Computed values

We ran r²SCAN+rVV10 on a free-standing (001) film of 6 cation layers cut from tetragonal (P42/nmc) HfO2 (indexed on a 3.6 × 3.6 × 5.2 Å cell, with 2 H2O taken up on each face per 25 Å² cell) (remark: not checked against measurements; the film left that phase as it relaxed, and what it became depends on the search; sensitive to the arrangement of H) and found that its average bond length in cation layer 1 from the surface with the higher vacuum level is 2.114 Å, its average bond length in cation layer 2 from the surface with the higher vacuum level is 2.108 Å, its average bond length in cation layer 3 from the surface with the higher vacuum level is 2.107 Å, its average bond length in cation layer 4 from the surface with the higher vacuum level is 2.107 Å, its average bond length in cation layer 5 from the surface with the higher vacuum level is 2.107 Å and its average bond length in cation layer 6 from the surface with the higher vacuum level is 2.108 Å.